Computed values

Calculations on the (100) surface of Cd4HgTe5 (I-4m2) (4.6 Å film) with DFT-PBEsol yield an electron affinity of 3.6 eV. Calculations on cotunnite lead(II) chloride (001) (d_slab = 10.0 Å) with DFT-r2SCAN yield an electron affinity of 4.2 eV. With r2SCAN+D3(BJ), we obtain for RbPS3 (110) (No. 71) (d_slab = 10.7 Å) an electron affinity of 3.1 eV. With DFT (LDA), we obtain for tetragonal zircon BVO (100) (d_slab = 7.3 Å) an electron affinity of 4.6 eV. With DFT (LDA), we obtain for AlBN2 (100) (No. 115) (d_slab = 9.8 Å) an electron affinity of 3.8 eV. Calculations on Y3PSb2 (100) (No. 139) (d_slab = 4.2 Å) with DFT-HSE06 yield an electron affinity of 3.4 eV. With DFT-HSE06, we obtain for a neutral oxygen vacancy in a sheet of scandium oxybromide (supercell size: 24 atoms) an electron affinity of 3.5 eV. Calculations on ordered Si0.5Ge0.5 (001) (No. 58) (H-terminated 7.9 Å slab) with DFT (LDA) yield an electron affinity of 3.3 eV. With r2SCAN+rVV10, we obtain for a neutral selenium vacancy in a sheet of mercuric selenide (supercell size: 32 atoms) (remark: doubtful) an electron affinity of 4.2 eV. Calculations on Ba2SrS3 (10-10) (No. 164) (d_slab = 3.8 Å) with DFT-PBEsol yield an electron affinity of 2.0 eV. Calculations on calcium metagermanate perovskite (001) (No. 62) (d_slab = 10.5 Å) with DFT (LDA) yield an electron affinity of 4.8 eV. With DFT-PBEsol, we obtain for the (10-10) surface of In5AlAs6 (P31m) (19.1 Å film) an electron affinity of 4.3 eV. Calculations on ordered Mg0.5Cd0.25Hg0.25Se (010) (No. 8) (d_slab = 4.3 Å) with DFT-PBEsol yield an electron affinity of 3.8 eV. Calculations on a film with its surfaces parallel to the (001) planes of KNaZnSe2 (~8 Å thick, indexed on the ordered crystal's axes, outermost Se replaced by O) with HISS yield an electron affinity of 1.6 eV. Calculations on a film with its surfaces parallel to the (010) planes of Tl4InI5 (approximately 10 Å thick) with DFT-HSE06 yield an electron affinity of 2.7 eV. Calculations on the (11-20) surface of HgZn3Se4 (P3m1) (10.1 Å film) with DFT-PBEsol yield an electron affinity of 4.2 eV. Calculations on Li4ZnN2 (11-20) (No. 166) (d_slab = 3.6 Å) with HSEsol yield an electron affinity of 1.9 eV. Calculations on La4CoCl5 (010) (No. 12) (d_slab = 8.7 Å) with DFT-HSE06 yield an electron affinity of 1.9 eV. With DFT-HSE06, we obtain for K2NaRhF6 (110) (No. 225) (d_slab = 8.9 Å) an electron affinity of 2.6 eV. Calculations on a nanosheet of ordered GaSe0.5S0.5 (No. 160) (2-layer-thick film) with HSE06@PBE (remark: doubtful) yield an electron affinity of 3.3 eV. Calculations on a nanosheet of ordered Sn0.5Ge0.5Se2 with DFT (LDA) yield an electron affinity of 5.7 eV. Calculations on a sheet of Sn2Pt2SSe7 (Cm) (1 layer) with rVV10 (remark: doubtful) yield an electron affinity of 4.9 eV. With DFT-r2SCAN, we obtain for a neutral F vacancy (site 1 of 3) in a sheet of In3SeF7 (33-atom cell) (remark: doubtful) an electron affinity of 4.3 eV. Calculations on the (100) surface of Zn2Sn2GeO8 (C2/m) (10.4 Å film) with AM05 yield an electron affinity of 5.1 eV. Calculations on ordered HgS0.5Se0.5 (110) (No. 122) (d_slab = 6.4 Å) with HISS yield an electron affinity of 4.4 eV. Calculations on GeSi5 (001) (No. 13) (H-terminated 12.3 Å slab) with DFT (LDA) yield an electron affinity of 4.1 eV. Calculations on Ca4GeS5 (100) (No. 79) (d_slab = 4.4 Å) with HLE16 yield an electron affinity of 3.7 eV. Calculations on the (11-20) surface of LaRuSbO6 (P312) (5.3 Å film) with N12 yield an electron affinity of 5.3 eV. With DFT-HSE06, we obtain for beta-UCdO4 (010) (d_slab = 10.6 Å) an electron affinity of 3.9 eV. With DFT-HSE06, we obtain for Na3LuCl6 (11-20) (No. 148) (d_slab = 14.0 Å) an electron affinity of 2.1 eV. Calculations on LuVO3 (100) (No. 62) (d_slab = 8.3 Å) with DFT-r2SCAN yield an electron affinity of 3.2 eV. With SCAN+rVV10, we obtain for Rb2SrSnTe4 (001) (No. 121) (d_slab = 19.9 Å) an electron affinity of 4.1 eV.